When In13P11S3 (space group P3) is calculated with HSE06, the calculated band gap is 1.09 eV.
We ran PBEsol+DMFT at 600 K with a fixed double counting on BiCrTi5V (space group Amm2) and found that its magnetic ions' share of the states at the poorer edge of the gap by DMFT, taken as 0 if there is no gap or a wide band sets it is 0.00 %.
When O6Ru3Ti (space group R3) is calculated with r2SCAN+U, the density is 7.12 g/cm³, the energy above competing phases is 177 meV/atom and the states at Fermi level is 0.15 per eV per atom.
When CrFe3Si2V2 (space group Pn-3m) is calculated with r2SCAN, the calculated band gap is 0.00 eV.
We ran r2SCAN on MoFeSi (space group Pnma) and found that its density is 7.63 g/cm³, its energy above competing phases is 31 meV/atom, its cohesive energy is 5.29 eV/atom and its states at Fermi level is 0.52 per eV per atom.
When the (0001) face of CsF13Zr3 (space group P6_3mc) is calculated with r2SCAN+rVV10, the surface energy is 0.21 J/m².
We ran r2SCAN on CoSi2Ta (space group Pnma) and found that its density is 9.60 g/cm³, its energy above competing phases is 35 meV/atom, its cohesive energy is 6.03 eV/atom and its states at Fermi level is 0.44 per eV per atom.
Measurements on MgAl2O4 (Fd-3m) find a cohesive energy of 6.101 eV per atom. Measurements on MgAl2O4 (spinel, Fd-3m) find a density of 3.55 g/cm³. When calcium ferrite-type magnesium aluminium oxide is calculated with r2SCAN, the density is 3.95 g/cm³, the energy above competing phases is 90 meV/atom and the cohesive energy is 6.06 eV/atom.
When Co2CuGe3 (space group P2_1/c) is calculated with r2SCAN, the formation energy is -0.01 eV per atom.
We ran r2SCAN on Cs2Sb2Si (space group Ibam) and found that its volume is 43.6 Å³ per atom.
When BaHg3O12Os2Sc2 (space group Pn-3) is calculated with r2SCAN+rVV10, the bulk modulus is 186 GPa.
We ran r2SCAN+U on BiCoO6SbSr (space group R3) and found that its density is 6.79 g/cm³ and its energy above competing phases is 92 meV/atom.